DFT results

Q: What does HSE06 give for BaCoO₂ [P3₁21, No. 152]?
A: The computed least direct gap is 2.61 eV.

Q: What does r2SCAN with the RPA's correction give for a neutral vacant oxygen site in t-LaVO₄?
A: The energy of a vacancy of O with the RPA's correction is 5.44 eV.

Task: estimate the HSE06 result for YCu3Cr4O12 [Im-3].
Answer: computed band gap 1.4 eV

Measurements on Pt (Fm-3m) find a mean surface energy of 2.28 J/m² (polycrystal).
Task: estimate the r2SCAN+rVV10 result for the (111) facet of fcc Pt.
Answer: surface energy 2.1 J/m²